ReNaKCl₆ (P-31c, no. 163)
functional: r2SCAN+rVV10
nearest-neighbour Re–Cl distance: 2.37 Å
nearest-neighbour Na–Cl distance: 2.76 Å
nearest-neighbour K–Cl distance: 3.07 Å

ErS (Fm-3m, no. 225)
functional: r2SCAN
nearest-neighbour Er–S distance: 2.72 Å

Sr2Cu2SbAs (P-6m2)
functional: r2SCAN
nearest-neighbour Cu–As distance: 2.53 Å
nearest-neighbour Cu–Sb distance: 2.53 Å
nearest-neighbour Sr–Cu distance: 3.29 Å

SnLa (Cmmm, no. 65)
functional: r2SCAN
minimum Sn–Sn interatomic distance: 3.12 Å
nearest-neighbour La–Sn distance: 3.45 Å

SnIn₃Sc₄ (Pmm2, no. 25)
functional: r2SCAN
minimum In–In interatomic distance: 2.87 Å
nearest-neighbour In–Sn distance: 2.90 Å
nearest-neighbour Sc–In distance: 2.96 Å
nearest-neighbour Sc–Sn distance: 2.97 Å

TmNdLi₂Se₄ (P2/m, no. 10)
functional: r2SCAN
nearest-neighbour Li–Se distance: 2.81 Å
nearest-neighbour Tm–Se distance: 2.83 Å
nearest-neighbour Nd–Se distance: 2.93 Å

GaSiTe (R-3m, no. 166)
functional: r2SCAN+rVV10
nearest-neighbour Ga–Si distance: 2.39 Å
nearest-neighbour Ga–Te distance: 2.64 Å

TlNiIO6 (P312)
functional: r2SCAN
nearest-neighbour I–O distance: 1.90 Å
nearest-neighbour Ni–O distance: 2.01 Å
nearest-neighbour Tl–O distance: 2.29 Å

Ga₉In₂Mg (P4/mmm, no. 123)
functional: r2SCAN
minimum Ga–Ga interatomic distance: 2.79 Å
nearest-neighbour Mg–Ga distance: 2.79 Å
nearest-neighbour In–Ga distance: 2.98 Å

NiPbTl₂F₆ (Pmmn, no. 59)
functional: r2SCAN+U
nearest-neighbour Ni–F distance: 1.99 Å
nearest-neighbour Pb–F distance: 2.42 Å
nearest-neighbour Tl–F distance: 2.74 Å

Fe₂CrTi₃P₆O₂₄ (P1, no. 1)
functional: r2SCAN+U
nearest-neighbour P–O distance: 1.50 Å
nearest-neighbour Ti–O distance: 1.86 Å
nearest-neighbour Cr–O distance: 1.93 Å
nearest-neighbour Fe–O distance: 2.13 Å

Cs₆SI₄ (R-3c, no. 167)
functional: r2SCAN+rVV10
nearest-neighbour Cs–S distance: 3.27 Å
nearest-neighbour Cs–I distance: 3.82 Å

RhCoFe₂ (P4/mmm, no. 123)
functional: r2SCAN
nearest-neighbour Fe–Co distance: 2.48 Å
nearest-neighbour Fe–Rh distance: 2.58 Å

SnAgLaSe₃ (P2₁/m, no. 11)
functional: r2SCAN+rVV10
nearest-neighbour Ag–Se distance: 2.70 Å
nearest-neighbour Sn–Se distance: 2.80 Å
nearest-neighbour La–Se distance: 3.07 Å

Ni₇Ca₃C₂ (R-3m, no. 166)
functional: r2SCAN
nearest-neighbour Ni–C distance: 1.93 Å
minimum Ni–Ni interatomic distance: 2.51 Å
nearest-neighbour Ca–Ni distance: 2.85 Å

SnCuPd₄ (C2/m, no. 12)
functional: r2SCAN
nearest-neighbour Pd–Cu distance: 2.69 Å
nearest-neighbour Pd–Sn distance: 2.71 Å